{"formula": "(112) TiGeSb surface", "sg": "P4/nmm", "xc": "DFT (r2SCAN)", "surface formation energy [J m-2]": 1.2}
{"formula": "BiGeSe2I", "sg": "R3m", "case": "(11-20) surface", "xc": "r²SCAN+D4", "surface formation energy [J m-2]": 0.3}
{"formula": "(10-14) SrLa7Al8O24 surface", "sg": "Pm-3m", "xc": "DFT (r2SCAN)", "surface formation energy [J m-2]": 1.6}
{"formula": "(001) ordered BeW0.5Mo0.5N2 surface", "sg": "Pmn2_1", "xc": "DFT (r2SCAN)", "remark": "may be polar", "surface formation energy [J m-2]": 2.4}